GGA-PBEsol gives a neutral tungsten vacancy in WIrO₄ [I4₁md, No. 109] (24-atom cell, from the pure elements) (remark: doubtful: it includes the strain energy of another functional's geometry) an E_f of 3.35 eV.
SevenNet-l3i5 (machine-learned potential) predicts that a neutral titanium vacancy (site 1 of 3) in Ti₃AlO₆ [R3, No. 146] (40-atom cell, from the pure elements) has an E_f of 1.85 eV.
revPBE+D3(BJ) gives a neutral bismuth vacancy (site 2 of 4) in ordered Bi₂PTe₂.₅Se₀.₅ [P3m1, No. 156] (36-atom cell, from the pure elements) (remark: doubtful: it includes the strain energy of another functional's geometry) an E_f of 1.79 eV.
r²SCAN gives neutral oxygen in an interstitial position in PbSiGe₂ [P4̄m2, No. 115] (32-atom cell, from the pure elements) (remark: doubtful: it includes the strain energy of another functional's geometry) an E_f of -2.65 eV.